DFT results

Q: What does DFT (r2SCAN) give for an In atom (with a share of the trapped electrons; neighbours O at 2.06, 2.42 and 2.43 Å; nearest metal Zn at 3.14 Å; 2.84 Å from the defect) at interstitial H (charge -1; as a hydroxyl; nearest metals In at 2.6 Å, In at 2.7 Å, Ga at 2.8 Å, In at 2.8 Å and In at 3.0 Å) in InGaZnO<sub>4</sub> (amorphous, quench rate = 270 K/ps) (remark: a learned potential made the glass; metals trap two of the electrons, and in HSE06 such forms are almost never as stable as charge +1; includes a lasting rearrangement of the glass)?
A: The gain of s electrons in the atom's sphere (relative to the same atom without the defect) is 0.29.